Formula; Space group; System; Theory; Remark; Surface energy [J/m2]
As2 Cu1 Pt1 Sr1(100) surface; No. 129; 8.7 Å film; DFT-r2SCAN; -; 0.81
Cu1 Ga1 Zr4(101) surface; No. 124; 6.1 Å film; r2SCAN+rVV10; -; 1.96
Cu1 Pt2(100) surface; No. 63; 3.8 Å film; DFT-PBEsol; -; 2.13
C2 Hf2 N1 Zr1(11-20) surface; No. 156; 9.8 Å film; MACE-MPA-0 (machine-learned potential); -; 2.98
BaMnFeP2; I-4m2; (100) surface, 5.7 Å film; r2SCAN+rVV10; doubtful: it includes the strain energy of another functional's geometry; 1.18
PdNi2; Immm; (100) surface, 5.2 Å film; MACE-MPA-0 (machine-learned potential); -; 1.96
Pb3 Se1 Sn3 Te5(110) surface; No. 10; 3.9 Å film; DFT (LDA); doubtful: it includes the strain energy of another functional's geometry; 0.57
Br1 I1 Li2(110) surface; No. 122; 8.6 Å film; DFT-HSE06; -; 0.14
Ba2Cu4Zn5; C2/m; (100) surface, 10.2 Å film; optPBE-vdW; doubtful: it includes the strain energy of another functional's geometry; 0.94
YIrPtSi2; P4/nmm; (100) surface, 4.1 Å film; r2SCAN+D3(BJ)-ATM; doubtful: it includes the strain energy of another functional's geometry; 2.04
rock salt KBr(001) surface; No. 225; 9.8 Å film; DFT-HSE06; -; 0.11
Fe2 Ni1 Pt1(100) surface; No. 119; 7.3 Å film; DFT-PBEsol; -; 2.56
O4 Pb3(100) surface; No. 55; 6.8 Å film; DFT-PBEsol; -; 0.30
Co1 Cu2 Pt1(100) surface; No. 119; 7.4 Å film; SCAN+rVV10; doubtful: it includes the strain energy of another functional's geometry; 1.76
ZnAs2; P43212; (001) surface, 4.8 Å film; DFT-HSE06; -; 0.38
TiTaMo4; Cmmm; (010) surface, 9.5 Å film; DFT-r2SCAN; -; 4.12
Ag1 Al1 Se2(11-20) surface; No. 156; 7.4 Å film; DFT-HSE06; -; -0.09
GaSb; I-4m2; (100) surface, 10.9 Å film; vdW-DF3-opt2; doubtful: it includes the strain energy of another functional's geometry; 0.44
TiIrZn2; F-43m; (110) surface, 8.6 Å film; DFT-HSE06; doubtful: it includes the strain energy of another functional's geometry; 1.68
La2 Sr1(10-11) surface; No. 164; 15.5 Å film; DFT-PBEsol; -; 0.66
Mn1 Rh2 Sc1(110) surface; No. 225; 8.7 Å film; DFT-PBEsol; -; 1.96
ilmenite-type CaSnO3(10-11) surface; -; 4.5 Å film; DFT-r2SCAN; -; 1.06
Ag2 Cu1 Mg1(100) surface; No. 139; 6.0 Å film; TM; doubtful: it includes the strain energy of another functional's geometry; 1.36
F1 P1 Ru1 Sr1(100) surface; No. 129; 4.0 Å film; HISS; doubtful: it includes the strain energy of another functional's geometry; 1.26
Ni1 Pd1 Sn4(010) surface; No. 14; 10.4 Å film; DFT-PBEsol; doubtful: the cells may differ in a second way, such as a distortion that only some of them made, so their differences needn't come from the stated change; 0.78
As1 Ca1 F1 Rh1(101) surface; No. 129; 10.8 Å film; SOGGA; doubtful: it includes the strain energy of another functional's geometry; 0.89
Mg2Pd3Zn; P4/mmm; (110) surface, 6.3 Å film; DFT-r2SCAN; -; 1.32
V2Pd2C; R-3m; (10-11) surface, 9.8 Å film; DFT-HSE06; doubtful: it includes the strain energy of another functional's geometry; 1.93
F2 Fe1(110) surface; No. 12; 12.0 Å film; DFT-HSE06; "not the ground state; doubtful: it includes the strain energy of another functional's geometry"; 0.62
ScBiS3; P21/m; (100) surface, 18.3 Å film; BEEF-vdW; doubtful: it includes the strain energy of another functional's geometry; 0.59
Ga1 Pd2 Y1(100) surface; No. 62; 7.3 Å film; DFT-HSE06; doubtful: it includes the strain energy of another functional's geometry; 1.51
In1 Ta4(001) surface; No. 87; 6.9 Å film; r2SCAN-L; doubtful: it includes the strain energy of another functional's geometry; 2.34